Calculations on diffusion of interstitial F in hexagonal rhenium (P63/mmc) with PBEsol on rescaled r²SCAN geometries (remark: not checked against measurements; reaching this path from the most stable site may cost more) yield an activation energy for migration along [001] neglecting zero-point energy of 0.89 eV and an Em along [001] (incl. r2SCAN ZPE) of 0.83 eV.
With r2SCAN, we obtain for diffusion of interstitial H in hexagonal pentatitanium trisilicide (P63/mcm) (remark: not checked against measurements) an activation energy for migration along [001] neglecting zero-point energy of 0.40 eV and a migration energy Em along [001] including zero-point energy of 0.45 eV.